Calculated properties

We ran DD-PBE0 on HSE06 geometries on Si on the Ge site paired with Y on the Ge site in quartz-type germania (charge 0, spin 1/2, about C1 symmetry, nucleus: Ge with 4 O at 1.70 to 1.77 Å, 4.04 Å from the atom with the most spin) (remark: a lower, rearranged state exists) and found that its nuclear quadrupole coupling constant CQ of ⁷³Ge is 33.9 MHz and its spin density integrated over the atom's Voronoi cell is 0.000 electrons.
When Ge on the La site paired with an O monovacancy in hexagonal lanthana (space group P-3m1, no. 164) (charge 0, spin 1/2, on the O site with 4 La at a mean 2.39 Å, about Cs symmetry, nucleus: Ge with 2 O at 1.91 Å, part of the defect and with the most spin) is calculated with DD-PBE0 on HSE06 geometries (remark: this charge is never the stable one), the nuclear quadrupole coupling constant CQ of ⁷³Ge is -28.8 MHz and the spin density integrated over the atom's Voronoi cell is 0.522 electrons.
When Ge on the Al site paired with Ti on the Al site in wurtzite aluminum nitride (space group P63mc, no. 186) (charge +1, spin 1/2, about Cs symmetry, nucleus: Ge with 4 N at 1.86 to 1.89 Å, part of the defect, 3.24 Å from the atom with the most spin) is calculated with PBEsol on HSE06 geometries, the nuclear quadrupole coupling constant CQ of ⁷³Ge is 9.58 MHz and the spin density integrated over the atom's Voronoi cell is 0.020 electrons.
We ran DD-PBE0 on HSE06 geometries on Fe on the Ga site paired with Ge on the Ga site in β-gallium(III) oxide (charge 0, spin 2, on the Ga site with 4 O at a mean 1.84 Å and the Ga site with 6 O at a mean 2.00 Å, about C1 symmetry, nucleus: Ge with 4 O at 1.73 to 1.78 Å, part of the defect, 3.32 Å from the atom with the most spin) and found that its nuclear quadrupole coupling constant CQ of ⁷³Ge is 27.5 MHz and its spin density integrated over the atom's Voronoi cell is 0.003 electrons.
We ran DD-PBE0 on HSE06 geometries on Ge on Y's site next to interstitial O in cubic Y2O3 (space group Ia-3) (charge +2, spin 1/2, on the Y site with 6 O at a mean 2.28 Å, about C1 symmetry, nucleus: Ge with 5 O at 1.80 to 1.97 Å, part of the defect, 3.09 Å from the atom with the most spin) and found that its nuclear quadrupole coupling constant CQ of ⁷³Ge is -31.4 MHz and its spin density integrated over the atom's Voronoi cell is -0.003 electrons.
When C on Si's site next to Ge on Si's site in β-Si3N4 (space group P63/m) (charge -1, spin 1/2, about C1 symmetry, nucleus: Ge with 4 N at 1.81 to 1.88 Å, part of the defect, 3.02 Å from the atom with the most spin) is calculated with DD-PBE0 on HSE06 geometries, the nuclear quadrupole coupling constant CQ of ⁷³Ge is 17.1 MHz and the spin density integrated over the atom's Voronoi cell is 0.043 electrons.
We ran r2SCAN on HSE06 geometries on Ge on the Zr site paired with N on the O site in baddeleyite (zirconium dioxide) (charge 0, spin 1/2, on the O site with 3 Zr at a mean 2.09 Å, about C1 symmetry, nucleus: Ge with 5 O at 1.86 to 2.07 Å and 1 N at 1.93 Å, part of the defect, 1.93 Å from the atom with the most spin) (remark: this charge is never the stable one) and found that its nuclear quadrupole coupling constant CQ of ⁷³Ge is 15.1 MHz and its spin density integrated over the atom's Voronoi cell is -0.008 electrons.